Simulation summary

formula  space group  system  theory  remark  result
ZrTi4N5  R-3m, rhombohedral  +2% uniaxial deformation along [0001]  GFN1-xTB (tight binding)  -  energy relative to the unstrained cell 3.921 meV/atom; uniaxial stress, positive in tension 6.115 GPa
Pb2HfTiO6  I4/m, tetragonal  (001) in-plane biaxial strain of -1.6%  PBEsol  -  energy relative to the unstrained cell 6.689 meV/atom; mean in-plane stress, positive in tension -5.019 GPa
In3GaTe2S2  P3m1  +0.75% biaxial strain in the (0001) plane  optB88-vdW  -  energy relative to the unstrained cell 0.784 meV/atom; mean in-plane stress, positive in tension 0.550 GPa
kyanite (Al2SiO5)  P-1  +3% uniaxial strain along [001]  rigid-ion Morse (force field)  -  energy relative to the unstrained cell 6.345 meV/atom; uniaxial stress, positive in tension 7.364 GPa
CdZnSeTe  P3m1, trigonal  (10-10) in-plane biaxial strain of -1.5%  PET-OMat-S (machine-learned potential)  -  energy relative to the unstrained cell 3.136 meV/atom; mean in-plane stress, positive in tension -1.138 GPa
alpha-Ga2O3  R-3c, rhombohedral  -1% uniaxial deformation along [0001]  PET-OMAD-S (machine-learned potential)  -  energy relative to the unstrained cell 0.761 meV/atom; uniaxial stress, positive in tension -2.562 GPa
kochkarite (PbBi4Te7)  -  (0001) in-plane biaxial strain of -1.5%  GFN1-xTB (tight binding)  -  energy relative to the unstrained cell 2.101 meV/atom; mean in-plane stress, positive in tension -0.751 GPa
BN  F-43m, cubic  (001) in-plane biaxial strain of -0.8%  r2SCAN  -  energy relative to the unstrained cell 2.336 meV/atom; mean in-plane stress, positive in tension -7.624 GPa
monoclinic K2SnBr6  -  (001) in-plane biaxial strain of -1%  PBEsol  -  energy relative to the unstrained cell 0.284 meV/atom; mean in-plane stress, positive in tension -0.111 GPa
Cd3Hg3S5Se  P3m1, trigonal  (0001) in-plane biaxial strain of -3%  Stillinger-Weber (force field)  -  energy relative to the unstrained cell 18.07 meV/atom; mean in-plane stress, positive in tension -3.904 GPa
Au3In5Sn3Sb  Amm2, orthorhombic  +1.5% biaxial (001) strain at constant perpendicular cell length  MACE-MPA-0 (machine-learned potential)  -  energy relative to the unstrained cell 3.709 meV/atom; mean in-plane stress, positive in tension 1.384 GPa
Mn2AlB2 MAB phase  Cmmm, orthorhombic  +0.5% uniaxial deformation along [100]  PET-OMat-S (machine-learned potential)  -  energy relative to the unstrained cell 0.258 meV/atom; uniaxial stress, positive in tension 1.812 GPa
rhombohedral Sb  R-3m  +1.2% biaxial strain in the (0001) plane  LDA  -  energy relative to the unstrained cell 2.534 meV/atom; mean in-plane stress, positive in tension 1.214 GPa
Mg5ZnO6  Cmmm, orthorhombic  (001) in-plane biaxial strain of +1%  PBEsol  -  energy relative to the unstrained cell 1.646 meV/atom; mean in-plane stress, positive in tension 3.006 GPa
InGaSe2  P3m1, trigonal  +1.5% uniaxial deformation along [11-20]  PBEsol+D3(BJ)  -  energy relative to the unstrained cell 1.186 meV/atom; uniaxial stress, positive in tension 0.971 GPa
PtCoO2  R-3m, rhombohedral  [11-20] axis strained by -4.5%, remaining dimensions unchanged  r2SCAN  doubtful  energy relative to the unstrained cell 28.60 meV/atom
Ta3NbO10  Pm, monoclinic  (001) in-plane biaxial strain of -1%  SevenNet-l3i5 (machine-learned potential)  -  energy relative to the unstrained cell 2.586 meV/atom; mean in-plane stress, positive in tension -2.618 GPa
Bi2Se  P-3m1, trigonal  +1% biaxial (0001) strain at constant perpendicular cell length  GFN1-xTB (tight binding)  doubtful: it relaxed to a cell whose proportions differ from the given one's by over 8%  energy relative to the unstrained cell 3.258 meV/atom; mean in-plane stress, positive in tension 1.748 GPa
TiS2  P-3m1  +3% biaxial strain in the (0001) plane, other dimensions held  r2SCAN+rVV10  -  energy relative to the unstrained cell 18.12 meV/atom; mean in-plane stress, positive in tension 5.079 GPa
CoNi4Si10  R-3m, rhombohedral  -1.5% uniaxial deformation along [0001]  SevenNet-0 (machine-learned potential)  -  energy relative to the unstrained cell 0.904 meV/atom; uniaxial stress, positive in tension -1.458 GPa
AlGaP2  P3m1, trigonal  (0001) in-plane biaxial strain of -2%  GFN1-xTB (tight binding)  -  energy relative to the unstrained cell 8.920 meV/atom; mean in-plane stress, positive in tension -3.406 GPa
Sr2NbTiO6  P4/mmm, tetragonal  [110], [001] shear strain component = +1.5%  CHGNet 0.3.0 (machine-learned potential)  -  energy relative to the unstrained cell 0.459 meV/atom; shear stress 0.741 GPa
HfSSe  P3m1  +2% biaxial strain in the (0001) plane, other dimensions held  PET-OMAD-S+D3(BJ) (machine-learned potential)  -  energy relative to the unstrained cell 8.018 meV/atom; mean in-plane stress, positive in tension 2.891 GPa
Hf3WO8  Cmmm  -1% biaxial strain in the (001) plane  PBE  -  energy relative to the unstrained cell 2.769 meV/atom; mean in-plane stress, positive in tension -3.267 GPa